{"compound": "Y3Ag2Al7", "space_group": "R-3m", "method": "vdW-DF2", "formation energy [eV per atom]": -0.45}
{"compound": "ordered SnS0.2Te0.8", "space_group": "R-3m", "system": "fixed Ge5STe4 cell", "method": "GGA-PBEsol", "density of states within about 0.2 eV of the Fermi energy [states/eV per atom]": 0.149}
{"compound": "ScAsS4", "space_group": "I-4", "method": "r²SCAN", "hole effective mass (harmonic mean over directions) [m_0]": 1.756}
{"compound": "NOCl", "space_group": "Pnma", "method": "rVV10", "remark": "doubtful", "length of lattice vector b [Å]": 3.585, "average Cl-site bond length (first coordination sphere) [Å]": 2.522}
{"compound": "CrSnS2", "space_group": "R-3m", "system": "FM configuration", "method": "GGA-PBEsol", "lattice parameter a [Å]": 3.403, "c-axis length [Å]": 24.17, "ρ_calc [g cm⁻³]": 4.825, "mean NN distance [Å]": 2.446}
{"compound": "Zr6CAs", "space_group": "R-3", "method": "HSE", "density of states within about 0.2 eV of the Fermi energy [states/eV per atom]": 0.304, "G_VRH [GPa]": 40.39, "aggregate Young's modulus Y (VRH) [GPa]": 108.4, "single-crystal elastic constant C11 [GPa]": 181.1, "single-crystal elastic constant C12 [GPa]": 83.53, "single-crystal elastic constant C13 [GPa]": 75.29}
{"compound": "Hf3Se4Te2", "space_group": "C2/m", "method": "rMGGAC", "theoretical min. direct gap [eV]": 0.741}
{"compound": "ZrTi3Co2Ni2Ge4", "space_group": "Pm", "system": "under an applied pressure of 3 GPa", "method": "r²SCAN", "lattice parameter a [Å]": 6.280, "length of lattice vector b [Å]": 3.750, "c-axis length [Å]": 7.068, "ρ_calc [g cm⁻³]": 7.590, "mean NN distance [Å]": 2.437, "smallest first-neighbour distance of germanium [Å]": 2.327}
{"compound": "Y6In3O2", "space_group": "I4/mmm", "method": "GGA-PBEsol", "single-crystal elastic constant C33 [GPa]": 107.5, "single-crystal elastic constant C44 [GPa]": 23.78, "VRH Poisson's ratio": 0.305, "longitudinal sound speed in the polycrystalline material [km/s]": 4.450, "isotropic aggregate V_S [km/s]": 2.356, "Debye temperature (elastic) [K]": 272.6}
{"compound": "Na2LiVH6", "space_group": "Fm-3m", "method": "PBEsol+DMFT", "largest persistent d-electron local moment in the paramagnet [μB]": 2.132, "max. instantaneous d moment [μB]": 2.408}
{"compound": "Rb4TeSSe4", "space_group": "Cm", "system": "(100) in-plane biaxial strain of +2.4%, no out-of-plane cell relaxation", "method": "DD-RSH-CAM", "theoretical min. direct gap [eV]": 2.417}
{"compound": "ordered PtSe1.2Te0.8", "space_group": "P-3m1", "method": "rVV10", "compression modulus [GPa]": 57}